Computed values

the transition state for diffusion of C into the Mo(110) surface (1.8 C atoms/nm², between its most stable site on the surface and that up to 2.15 Å deep) was studied in rev-vdW-DF2, where its maximum host-atom displacement equals 0.44 angstrom and its host deformation energy equals 1.32 eV.
Within rev-vdW-DF2, atomic boron incorporated interstitially just below the (0001)-oriented Ru surface (1.7 B atoms/nm², most stable site up to 2.15 Å deep) is found to have a maximum host-atom displacement of 1.03 angstrom and a host deformation energy of 2.25 eV.